formula & theory & remark & energy of dissociation at 0 K [eV] \\
\hline
the gas-phase dissociation IrOCl⁻ → IrCl⁻ + O & ωB97M-V//ωB97X-D3(BJ) & not checked against measurements; a ground state's spin is unsure & 5.87 \\